Computed values

When the reaction Si(OH)(OtBu)3 → C12H27O4Si* + H* (by O-H scission; Si(OH)(OtBu)3 = tris(tert-butoxy)(hydroxy)silane) on bare Cu(111) slab (lateral cell area: 1.48 nm²) is calculated with optB88-vdW//r2SCAN+rVV10 (remark: r2SCAN+rVV10 missed its lab check on barriers), the Ea from the adsorbed state is 1.01 eV and the apparent barrier (transition state vs. separated reactants) is -0.22 eV. When the reaction [C4H9S]* + MoCl5 → Cl* + [C4H9S]MoCl4 at a full inhibitor layer of butanethiol (bound by BuSH + NH2* → C4H9S* + NH3; 3.4 per nm²), less one molecule per cell, on silicon (100)-(2×1) surface in which every dimer carries one NH2 group and one hydrogen atom (NH2 always on the same side of the row) (10 Pa gas pressure, 1.18 nm² cell) is calculated with transition-state theory on r2SCAN+rVV10 (remark: not checked against measurements; an unconfirmed saddle; with estimated vibrations), the log10 of the net turnover frequency in s⁻¹ at 250 °C, neglecting competing reactions is -1.1, the log10 of the net turnover frequency in s⁻¹ at 400 °C, neglecting competing reactions is -1.0 and the log10 of the net turnover frequency in s⁻¹ at 550 °C, neglecting competing reactions is -0.9. When the reaction MoO2Cl2 → MoOCl2* + O* at a full inhibitor layer of butanethiol (bound by BuSH → C4H9S* + H*; 4.4 per nm²), less one molecule per cell, on bare (010) surface plane of NiSi (Pnma indexing, shortest cell edge along b) (lateral cell area: 1.13 nm²) is calculated with optB88-vdW//r2SCAN+rVV10 (remark: not checked against measurements; from a constrained structure, not a true saddle; the reference layer relaxed to a lower form; the slab has a lower form; the top may be a constrained point on the way into the layer), the apparent barrier (transition state vs. separated reactants) is -0.39 eV and the shift of the transition-state energy by the inhibitor, inhibited less uninhibited surface, each at its best site is 1.15 eV. We ran HSE06-D3(BJ)//r2SCAN+rVV10 on the reaction Hf(NMe2)4 → HfC8H24N4(H)* (in which the surface's O-H bond parts, with what it took from the surface in brackets; Hf(NMe2)4 = tetrakis(dimethylamido)hafnium) on aminated monoclinic HfO2(001) with 3.8 × 10¹⁴ cm⁻² bridging NH2 and 3.8 × 10¹⁴ cm⁻² bridging OH (lateral cell area: 1.06 nm²) (remark: not checked against measurements; the slab has a lower form) and found that its ΔE_rxn (separated reactants → adsorbed products, surface annealed) is -2.11 eV. We ran transition-state theory on optB88-vdW//r2SCAN+rVV10 on the reaction O-H* + Ir(MeCp)(chd) → O-Ir(chd)* + MeCpH (Ir(MeCp)(chd) = (1,3-cyclohexadiene)(methylcyclopentadienyl)iridium) on amorphous SiO2 with 4.1 OH/nm² (10 Pa gas pressure, 1.45 nm² cell) (remark: r2SCAN+rVV10 missed its lab check on sticking probabilities; a lower path may exist; one patch of a glass that a learned potential made; the slab has a lower form) and found that its activation energy for reaction out of the adsorbed state from the Arrhenius equation at 250 °C is 1.52 eV, its base-10 logarithm of the unimolecular rate constant from the adsorbed state in s⁻¹ at 250 °C is -1.5, its log10 of the rate constant of the reverse reaction in s⁻¹ at 250 °C is 3.4 and its log10 γ (γ = reaction probability per collision) at 250 °C is -8.2. When the reaction [C4H9S]* + Hf(NEtMe)4 → NEtMe* + [C4H9S]Hf(NEtMe)3 (Hf(NEtMe)4 = tetrakis(ethylmethylamido)hafnium) at a full inhibitor layer of butanethiol (bound by BuSH → C4H9S* + ½ H2; 6.1 per nm²), less one molecule per cell, on bare W(110) slab (10 Pa gas pressure, 1.48 nm² cell) is calculated with transition-state theory on r2SCAN+rVV10 (remark: not checked against measurements; from a constrained structure, not a true saddle; the reference layer relaxed to a lower form; with estimated vibrations), the log10 of the attempt frequency for reaction from the adsorbed state in s⁻¹ at 250 °C is 9.4 and the base-10 logarithm of the unimolecular rate constant from the adsorbed state in s⁻¹ at 250 °C is -62.6. When the reaction Mo(CO)6 → Mo(CO)5* + CO* at a full inhibitor layer of (dimethylamino)dimethyl(octyl)silane (bound by SiMe2(nOct)(NMe2) → SiC12H28N* + ½ H2; 1.1 per nm²) on bare TiN(100) (1.78 nm² cell) is calculated with optB88-vdW//r2SCAN+rVV10 (remark: not checked against measurements; its electronic state is in doubt), the adsorbed-product state energy with respect to the isolated reactants is -0.88 eV. When the reaction Ru(EtCp)(dmpd) → C14H19Ru* + H* (by C-H scission; Ru(EtCp)(dmpd) = (2,4-dimethylpentadienyl)(ethylcyclopentadienyl)ruthenium) on clean (001) surface of C54-type TiSi2 (10 Pa gas pressure, 1.57 nm² cell) is calculated with transition-state theory on r2SCAN+rVV10 (remark: this method missed its lab check on sticking probabilities; a higher saddle may lie on the way; other bonds change too; the adsorbed molecule has a nearly broken bond; the slab has a lower form; with estimated vibrations), the log10 of the net turnover frequency in s⁻¹ at 150 °C, neglecting competing reactions is 3.5, the log10 of the net turnover frequency in s⁻¹ at 250 °C, neglecting competing reactions is 4.1, the log10 of the net turnover frequency in s⁻¹ at 350 °C, neglecting competing reactions is 4.1 and the log10 of the net turnover frequency in s⁻¹ at 450 °C, neglecting competing reactions is 4.1.